We ran r2SCAN meta-GGA on Si at the Σ17 (530)[001] symmetrical tilt grain boundary in body-centred cubic Mo (energetically preferred site, 0.87 nm² of boundary area per solute atom) and found that its d_min(Si-Mo) at the Si solute is 2.45 angstrom, its Bader charge of the silicon solute is -0.57 e and its Si solute Voronoi volume is 15.4 Å³.